Simulation summary

At the MS0 level, the neutral Ti self-interstitial (Ti_i) in Ba3Ti2InO9 [P-3m1] (30-atom supercell, elemental reference states) (remark: doubtful: it includes the strain energy of another functional's geometry) shows a defect formation energy of -2.71 eV.